DFT results

r2SCAN run on Bi₃B₆O₁₄ (space group P1, #1) finished: bulk modulus = 72 GPa
r2SCAN run on MgInSn₄ (space group C2/m, #12) finished: bulk modulus = 49 GPa
r2SCAN run on Mg2RhAl4Ge2 (space group I4/mmm) finished: bulk modulus = 87 GPa
r²SCAN+rVV10 run on C₁₂H₁₂Ho₂N₂O₁₆ (space group P1̄, #2) finished: bulk modulus = 36 GPa
r2SCAN run on CaPd₃P (space group P4/nmm, #129) finished: bulk modulus = 117 GPa
r2SCAN run on V₃WMn₂ (space group P4/mmm, #123) finished: bulk modulus = 128 GPa
r2SCAN run on Sr₂Au₄Ge₃Si (space group P4̄m2, #115) finished: bulk modulus = 82 GPa
r2SCAN run on SrPdGe₃ (space group I4mm, #107) finished: bulk modulus = 80 GPa
r²SCAN+rVV10 run on Y₆Bi₂SbTe₃ (space group C2/m, #12) finished: bulk modulus = 64 GPa
r2SCAN run on YTiNi (space group P4/nmm, #129) finished: bulk modulus = 94 GPa
r2SCAN run on SmZn₂ (space group Imma, #74) finished: bulk modulus = 63 GPa
r²SCAN+U run on FeAs₃O₉ (space group Cc, #9) finished: bulk modulus = 49 GPa
r2SCAN run on PtAu₂Zn₄ (space group Cmmm, #65) finished: bulk modulus = 128 GPa
r2SCAN run on CaLaMg2Ge2 (space group P-3m1) finished: bulk modulus = 53 GPa
r²SCAN+rVV10 run on TlSbO₃ (space group P3̄1c, #163) finished: bulk modulus = 43 GPa
r2SCAN run on Pd₂AuAl₂ (space group P4/mbm, #127) finished: bulk modulus = 154 GPa
r2SCAN run on BaSrCu₂O₄ (space group Amm2, #38) finished: bulk modulus = 93 GPa
r2SCAN run on Sc4HfAu5 (space group P4/mmm) finished: bulk modulus = 122 GPa
r2SCAN run on Zr4C2BiAs (space group P-6m2) finished: bulk modulus = 142 GPa
r²SCAN+rVV10 run on C₂H₂Cl₂Cu₂N₃ (space group Pnna, #52) finished: bulk modulus = 35 GPa
r2SCAN run on NiGaSi (space group P4/nmm, #129) finished: bulk modulus = 147 GPa
r2SCAN run on Sc₂CBi (space group R3̄m, #166) finished: bulk modulus = 96 GPa
r2SCAN run on Y₂P₄O₁₃ (space group C222₁, #20) finished: bulk modulus = 76 GPa
r2SCAN run on Sc₂Te₂S₂O₁₃ (space group P1̄, #2) finished: bulk modulus = 41 GPa
r²SCAN+rVV10 run on Ag₂HgSiTe₄ (space group I4̄2m, #121) finished: bulk modulus = 48 GPa
r2SCAN run on V₆InGa (space group Pm3̄, #200) finished: bulk modulus = 121 GPa
r²SCAN+U run on MnTa₃(PO₄)₆ (space group P1, #1) finished: bulk modulus = 62 GPa
r2SCAN run on Zr2RhIn (space group P4/mmm) finished: bulk modulus = 121 GPa
r²SCAN+U run on Ge₃MoF₉ (space group Cc, #9) finished: bulk modulus = 12 GPa
r2SCAN run on potassium persulfate (space group P1̄, #2) finished: bulk modulus = 22 GPa
r2SCAN run on dysprosium monosulfide (space group Fm3̄m, #225) finished: bulk modulus = 106 GPa
r2SCAN run on La₃PdAg₂ (space group Cmmm, #65) finished: bulk modulus = 60 GPa